Calculated properties

| compound | functional | remark | thermochemical onset at 0 K [eV] |
|---|---|---|---|
| the gas-phase dissociative electron attachment e⁻ + ZnMeI → ZnI + CH3⁻ | B2GP-PLYP-D3(BJ)//ωB97X-D3(BJ) | not checked against measurements | 3.03 |
| gas-phase dissociative ionization e⁻ + SiMe2(SiMe3) → SiMe(SiMe3)⁺ + CH3 + 2 e⁻ | PBE0-D3(BJ)//ωB97X-D3(BJ) | not checked against measurements | 9.89 |
| GeF⁻ + H dissociation channel of electron attachment to an isolated GeHF molecule | CCSD(T)//ωB97X-D3(BJ) | not checked against measurements | 1.87 |
| ionizing electron–W(CO)2(N2) collision in the gas phase that yields the W(CO)(N2) cation, a neutral CO fragment and 2 free electrons | r2SCAN-D4//ωB97X-D3(BJ) | not checked against measurements | 10.00 |